First-principles data

| Compound | Method | Remark | E$_{form}$ (ref. Ti(s), CH$_4$(g), HCl(g), NH$_3$(g), H$_2$(g)) [eV] |
|---|---|---|---|
| Ti(NH2)CpCl2 adsorbed on N/Ti-terminated TiN(100) | r²SCAN+rVV10//rev-vdW-DF2 | the same calculation in rev-vdW-DF2 missed its lab check | -0.73 |